Computed values

BaSrBiScO<sub>6</sub> in R3 was studied in r2SCAN meta-GGA, where its magnetic moment per atom equals 0.00 μB per atom.

Within r2SCAN meta-GGA, CaZrIr<sub>4</sub>Al<sub>3</sub> in P4/mmm is found to have a magnetic moment per atom of 0.00 μB per atom.

Within r2SCAN meta-GGA, ordered Ta<sub>1.25</sub>Nb<sub>0.75</sub>C in P2<sub>1</sub>/m is found to have a magnetic moment per atom of 0.00 μB per atom.

Within r2SCAN meta-GGA, Zr<sub>2</sub>VAl<sub>3</sub> in P4/mmm is found to have a magnetic moment per atom of 0.00 μB per atom.

AgMg<sub>4</sub>V<sub>3</sub>O<sub>12</sub> in I-42d was studied in r2SCAN meta-GGA, where its magnetic moment per atom equals 0.00 μB per atom.

Within r2SCAN meta-GGA, Co<sub>5</sub>Ni<sub>2</sub>Pt<sub>5</sub> in P4/mmm is found to have a magnetic moment per atom of 1.13 μB per atom.

Within r2SCAN meta-GGA, NiPdIn<sub>2</sub> in Fm-3m is found to have a magnetic moment per atom of 0.00 μB per atom.

Within r2SCAN+rVV10, TiS<sub>2</sub> in R-3m is found to have a magnetic moment per atom of 0.00 μB per atom.